Crystal	Symmetry	Functional	Result
Cs3Sb2I6Cl3	P-3m1	an optimally tuned hybrid (PBE-based)	short-range HFX fraction α_SR (tuned) 41.3 %; second central moment of the Wannier function used in the tuning procedure 2.94 Å²
CsNpO4	#123	r2SCAN	average volume per atom 19.1 Å^3/atom
BaB2S2O10	#154	r2SCAN	total magnetic moment per atom 0.00 μ_B/atom
LiZrPtZn	F-43m	r2SCAN	crystal density 9.40 g/cm³; cohesive energy per atom 4.27 eV per atom; DOS at E_F 0.623 per eV per atom